[r2SCAN+rVV10] hexagonal Mg(10-11) on top of tetragonal FeF2(101): closest atomic contact across the interface = 1.93 angstrom, interfacial dipole = -0.152 eV
[r2SCAN+rVV10] rock-salt LiI(111) on top of rhombohedral B(10-11): closest atomic contact across the interface = 2.25 angstrom, interfacial dipole = -1.22 eV